First-principles data

Calculations on LiCa2PSe (P4/mmm) (-1.5% biaxial strain in the (001) plane) with PBEsol (remark: without LO-TO splitting) yield a top optical phonon of 714 cm⁻¹.
With PET-OMAD-S (machine-learned potential), we obtain for hexagonal close-packed Al a lowest optical phonon at the zone centre (negative if imaginary) of 145.4 cm⁻¹.